DFT results

Crystal	Symmetry	Theory	Remark	Total magnetic moment per atom [μB per atom]
B2 MgLi	-	r²SCAN+rVV10	-	0.00
Rh5VTe2S2	P4mm	r²SCAN+rVV10	-	0.00
monoclinic Pb<sub>2</sub>TlO<sub>2</sub>Br	P2<sub>1</sub>/m, no. 11	HSE06+D3	-	0.00
tetragonal PbHf<sub>2</sub>	I4/mmm, no. 139	r²SCAN+rVV10	-	0.00
arsenopyrite-type RhSb<sub>2</sub>	-	PBEsol	-	0.00
monoclinic Ag<sub>2</sub>Ba<sub>2</sub>O<sub>3</sub>	C2/m, no. 12	r2SCAN	-	0.00
RbIn3Br4	Pmmn	r²SCAN+rVV10	-	0.00
orthorhombic CoVAs	Pnma, no. 62	r2SCAN	-	0.00
orthorhombic TlCsF<sub>2</sub>	Pmmn, no. 59	r²SCAN+rVV10	-	0.00
monoclinic Nb<sub>2</sub>Cu<sub>3</sub>K<sub>3</sub>Se<sub>8</sub>	C2/c, no. 15	r²SCAN+rVV10	-	0.00
tetragonal TlBiAs<sub>2</sub>O<sub>8</sub>	I-4m2, no. 119	r²SCAN+rVV10	-	0.00
LaBN2	R-3m	r²SCAN+rVV10	-	0.00
hexagonal Nd<sub>2</sub>O<sub>2</sub>CN<sub>2</sub>	P6<sub>3</sub>/mmc, no. 194	r2SCAN	4f moments left out	0.00
rhombohedral Pb<sub>4</sub>Ni<sub>7</sub>As<sub>6</sub>	R-3m, no. 166	r2SCAN	-	0.00
Li2SnSe3	Cc	r²SCAN+rVV10	-	0.00
orthorhombic Ga<sub>2</sub>SrB<sub>2</sub>O<sub>7</sub>	Cmcm, no. 63	r2SCAN	-	0.00
monoclinic BeTa<sub>2</sub>HfB<sub>5</sub>	C2, no. 5	r2SCAN	-	0.00
tetragonal IrZr<sub>2</sub>	I4/mcm, no. 140	PBE	-	0.00
cubic NpGe<sub>3</sub>	Pm-3m, no. 221	r2SCAN	-	0.00
LuGa3	Pm-3m	r2SCAN	-	0.00
rhombohedral Hf<sub>4</sub>In<sub>2</sub>N<sub>3</sub>	R3m, no. 160	r2SCAN	-	0.00
orthorhombic Ru<sub>2</sub>LaSiN	Cmcm, no. 63	PBEsol	-	0.00
hexagonal AlBaSi	P-6m2, no. 187	PBE	-	0.00
monoclinic NbGdCa<sub>2</sub>O<sub>6</sub>	P2<sub>1</sub>, no. 4	r2SCAN	-	0.00